Computed values

tetragonal Sn2AgPd11Te4 (No. 99) was studied in DFT-r2SCAN, where its average volume per atom equals 19.3 Å3/atom. Within DFT-r2SCAN, rhombohedral potassium bismuthate (No. 148) is found to have an average volume per atom of 17.1 Å3/atom. Bi2Cd3I12 (P-31m) was studied in DFT-r2SCAN, where its average volume per atom equals 41.8 Å3/atom. Zn3Be8GeTe12 (P1) was studied in r2SCANh, where its average volume per atom equals 24.9 Å3/atom.